Simulation summary

r²SCAN+rVV10 run on LaEuI4 (C2/c) finished: log-log slope of magnetic moment versus volume = 0.12, bulk modulus B = 26.9 GPa
r²SCAN run on MnNiSb6 (C2/m) finished: total DOS at the Fermi energy calculated with SOC = 0.45 per eV per atom
r²SCAN run on ScMgPdAu (F4̄3m) finished: real part ε_1 of the complex permittivity for 633 nm light = -6.5, ε_2 at 633 nm = 5.2
r²SCAN run on Ba₂Ag₃In (Cm) finished: ħω_p = 2.28 eV, r.m.s. Fermi speed = 3.60 ×10⁵ m/s, ρ_0λ product = 38.5 ×10⁻¹⁶ Ω m², smallest intraband plasma frequency = 1.77 eV, highest plasma frequency ω_p in any direction = 2.78 eV, ρ × λ (best axis) = 31.9 ×10⁻¹⁶ Ω m²
r²SCAN+rVV10 run on InTeBr (P2₁/c) finished: stiffness coefficient c46 = -4.7 GPa
r²SCAN run on palladium sulfate (C2/c) finished: electric field gradient (EFG) V_zz at sulfur nuclei = 0.46 ×10²¹ V/m², S quadrupolar asymmetry parameter η_Q = 0.87, magnitude of the S quadrupole coupling constant = 0.771 MHz, highest S NQR frequency = 0.432 MHz
r²SCAN+rVV10 run on As₂SeS₂ (R3̄m) finished: m_e* in the ab plane = 0.16 m₀, electron m* (∥ c) = 2.0 m₀
r²SCAN+rVV10 run on C6H5F3N2OS (Pnma) finished: magnitude of the S quadrupole coupling constant = 34.7 MHz, highest S NQR frequency = 19.7 MHz
r²SCAN run on Ta₅Ga₃ (I4/mcm) finished: average interband ε₂ between 800 and 2500 nm = 36
HSE06 run on SO₂ClF (Pca2₁) finished: calculated direct band gap = 6.76 eV, calculated E_g (with SOC) = 6.74 eV
r²SCAN+rVV10 run on C₄H₁₀N₁₆O₈ (P1̄) finished: E_above_hull = 557 meV/atom, cohesive energy (E_coh) = 4.12 eV/atom, density ρ = 1.94 g/cm3
r²SCAN+rVV10 run on PH₄Cl (P4/nmm) finished: effective hole mass parallel to the ab plane = 2.1 m₀, hole effective mass along the c axis = 2.1 m₀
r²SCAN+U+rVV10 run on PbMnInBr5 (C2/c) finished: lead 6s occupation number per atom = 2.0, occupied Pb 6s band center relative to the valence band maximum = -6.66 eV, lead 6p occupation number per atom = 1.4, manganese 3d occupation number per atom = 5.2, occupied Mn 3d band center relative to the valence band maximum = -3.42 eV, indium 5s occupation number per atom = 2.0
r²SCAN+U run on Ba₅Nd₈Mn₄O₂₁ (I4/m) finished: m_e* in the ab plane = 4.6 m₀, electron m* (∥ c) = 1.2 m₀
r²SCAN run on Ho5Pt3 (P63/mcm) finished: electron count per formula unit in the interstitial region = 0.12
r²SCAN+U run on ZnCoFe₄O₈ (F4̄3m) finished: stiffness coefficient c11 = 252 GPa, stiffness coefficient c12 = 150 GPa, stiffness coefficient c44 = 94.7 GPa
r²SCAN+U run on ThV2O6 (C2/m) finished: thorium 6d occupation number per atom = 1.2, occupied Th 6d band center relative to the valence band maximum = -4.64 eV, thorium 5f occupation number per atom = 0.6, occupied Th 5f band center relative to the valence band maximum = -3.37 eV, vanadium 3d occupation number per atom = 2.9, occupied V 3d band center relative to the valence band maximum = -3.65 eV
r²SCAN run on EuMgCdAs₂ (P3m1) finished: real part ε_1 of the complex permittivity for 633 nm light = 11, ε_2 at 633 nm = 3.0
r²SCAN run on SrAuSi₃ (I4mm) finished: nearest-neighbour bond length d(Au–Si) = 2.52 Å, nearest-neighbour bond length d(Sr–Si) = 3.27 Å
r²SCAN run on Ba2PdAu7 (P-4m2) finished: absorption cross section per unit volume of a small sphere in water from 400 to 700 nm = 23 μm²/μm³, absorption cross section per unit volume of a small sphere in water from 700 to 1350 nm = 7.8 μm²/μm³
r²SCAN+rVV10 run on Ra4TeSe3 (Pmmm) finished: conduction-band density-of-states effective mass = 0.90 m₀, effective density of states in the conduction band at room temperature = 2.1e+19 per cm³, energy separation between the two lowest conduction bands = 0.00 eV, effective mass of a hole (m*_h) = 0.82 m₀, DOS effective mass m*_DOS (holes) = 2.8 m₀, VB effective density of states at room temperature = 1.2e+20 per cm³
r²SCAN run on Y2Ni3Rh (R-3m) finished: absorption cross section per unit volume of a small sphere in water from 400 to 700 nm = 14 μm²/μm³, absorption cross section per unit volume of a small sphere in water from 700 to 1350 nm = 4.5 μm²/μm³
r²SCAN run on Hf₆GeAs₃P₂ (C2/m) finished: nearest-neighbour bond length d(Hf–P) = 2.56 Å, nearest-neighbour bond length d(Hf–Ge) = 2.66 Å, nearest-neighbour bond length d(Hf–As) = 2.69 Å
r²SCAN run on Sc2Mn2GeSiC (Cm) finished: germanium 4p occupation number per atom = 3.3, Ge 4p-band center vs. E_F (occupied states) = -3.50 eV, silicon 3p occupation number per atom = 3.2, Si 3p-band center vs. E_F (occupied states) = -3.51 eV, carbon 2p occupation number per atom = 3.4, C 2p-band center vs. E_F (occupied states) = -3.74 eV
HSE06 run on C₁₄H₁₀MnN₆Ni (C2/m) finished: calculated direct band gap = 3.49 eV
r²SCAN+rVV10 run on AgTi₂Te₄ (P2/m) finished: magnetization M = 0.00 μ_B/atom
r²SCAN+rVV10 run on C₅H₅CuN₆O (P2₁/c) finished: stiffness coefficient c11 = 82.0 GPa, stiffness coefficient c12 = 27.6 GPa, stiffness coefficient c13 = 38.3 GPa, stiffness coefficient c22 = 24.4 GPa, stiffness coefficient c23 = 16.3 GPa, stiffness coefficient c33 = 32.2 GPa
r²SCAN run on Ca₅Au₄ (P2₁/c) finished: Im ε_inter at ħω = 3 eV = 2.5, Im ε_inter at ħω = 5 eV = 4.9
r²SCAN run on Ca2Ag5Zn2 (P4/mmm) finished: real part ε_1 of the complex permittivity for 633 nm light = -16, ε_2 at 633 nm = 7.9
r²SCAN run on PdSiSe (Pca21) finished: bulk elastic modulus = 115 GPa
r²SCAN run on TiPt₂ (Cmcm) finished: colour parameter L* = 78, colour parameter a* = 0.00, b* coordinate in CIELAB colour space = -4, chroma C* = 4
HSE06 run on NaZr₂VF₁₁ (C2/m) finished: calculated direct band gap = 3.16 eV